[LC-ωPBE] a Ga dangling bond (backed by three N) near the interface of Al2O3 on Al0.25Ga0.75N(0001), 0.9 Å into the Al0.25Ga0.75N from interface 1, the Ga face, (0001), of Al0.25Ga0.75N against Al2O3, total charge 0, reaction: Ga• + NH3 → Ga-NH2 + H (remark: one path at one site in one model; the released atom ends up bonded, not free; not checked against measurements): apparent reaction barrier measured from the isolated neutral dangling bond and gaseous NH3 = 2.17 eV, final-state energy, EFS, with the bare neutral dangling bond and NH3 in the gas phase as the energy zero = 1.73 eV